First-principles data

* unsupported (111) nanosheet comprising 5 cationic layers of orthorhombic Pca21-ZrO2, c as the polar axis, uptake of 4 H2O per surface in a 46 Å² cell: r2SCAN+rVV10 (remark: not checked against measurements) mean Bader charge of H2O bound to no cations (at the polarization's negative face) -0.01 e
* (100)-oriented freestanding β-Ga2O3 (C2/m) film 6 cation layers thick, 2×1 slab supercell, top and bottom each binding 5 H2O per 35 Å² cell, (hkl) in the 12.2 × 3.0 × 5.8 Å setting: r2SCAN+rVV10 (remark: not checked against measurements; some molecules are loosely bound and turn easily; sensitive to the arrangement of H) mean Bader charge of H2O bound to no cations (at the face with the higher vacuum level) 0.00 e, mean bond distance of H2O attached to 1 cation on the side with the higher vacuum level 2.04 Å, average H2O Bader charge on the termination with the higher vacuum level (species bound to 1 cation) 0.01 e